Computed values

We ran PBEsol on inverse Heusler Mn2NiSn (remark: not the ground state; doubtful: the cells may be in different spin or electronic states, so their differences needn't come from the stated change) and found that its lowest ω_opt(Γ) (< 0 if imaginary) is 178.1 cm^-1.

We ran LDA on F6 K1 Rh1 [R-3, No. 148] (at 5 GPa) and found that its net magnetization is 0.2 μ_B/atom.

When MgYSn2 [P4/mmm] is calculated with HSE06, the elastic constant C13 is 42.82 GPa, the elastic constant C33 is 114.6 GPa, the elastic constant C44 is 23.87 GPa, the polycrystalline Poisson's ratio ν (Hill average) is 0.327, the longitudinal sound velocity vl (polycrystalline) is 3.914 km s⁻¹ and the polycrystalline transverse sound velocity is 1.986 km s⁻¹.

We ran PET-OMat-S (machine-learned potential) on Ni1 Rh2 Ta1 [P4/mmm, No. 123] and found that its volume per atom is 14 A^3/atom.